Calculated properties

isolated Ti adatom on strained Ru(0001) (in-plane εxx = εyy = −3%) by RPBE (remark: the same calculation in r2SCAN+rVV10 missed its lab check on metal adatoms) => E_ads (vs. isolated atom, negative = bound) -5.467 eV
single Ge adatom on uncoated TaC(100) by r2SCAN+rVV10 (remark: not checked against measurements) => E_ads (vs. isolated atom, negative = bound) -4.157 eV
a single Ir adatom on Zn(0001) by r2SCAN+rVV10 (remark: this method missed its lab check on metal adatoms; the adatom is metastable, as it's lower once it enters or rearranges the surface; the adatom is partly embedded, or the surface buckles under it) => E_ads (vs. isolated atom, negative = bound) -5.238 eV
isolated Al adatom on strained Cu(110) (in-plane εxx = εyy = −1.5%) by GGA-PBEsol (remark: the same calculation in r2SCAN+rVV10 missed its lab check on metal adatoms) => E_ads (vs. isolated atom, negative = bound) -4.166 eV